{"formula": "K2Tl2Al3Si3O12Cl", "sg": "P23", "xc": "r2SCAN", "shear modulus [GPa]": 32, "Young's modulus [GPa]": 86}
{"formula": "(112)-oriented Mg2CoGaGe2 surface", "sg": "P-4m2", "case": "nonmagnetic calculation", "xc": "r2SCAN", "work function [eV]": 4.1}
{"formula": "CoMnIn2O6", "sg": "R3", "xc": "r²SCAN+U", "net magnetic moment [μB per atom]": 0.6}
{"formula": "Ag2BeSiO4", "sg": "P1", "case": "temperature: 300", "xc": "HSE06", "lattice thermal conductivity in its best direction at 300 K by the Boltzmann equation in HSE06 [W/(m K)]": 2.35, "mean lattice thermal conductivity with one isotope of each element at 300 K by the Boltzmann equation in HSE06 [W/(m K)]": 2.19, "share of the heat-carrying phonons' scattering that is by four-phonon collisions at 300 K by the Boltzmann equation in HSE06 [%]": 19.0, "free path beyond which half of the heat is carried at 300 K by the Boltzmann equation in HSE06 [nm]": 22.4, "lattice thermal conductivity along a at 300 K by the Boltzmann equation in HSE06 [W/(m K)]": 2.35, "lattice thermal conductivity along b at 300 K by the Boltzmann equation in HSE06 [W/(m K)]": 2.17}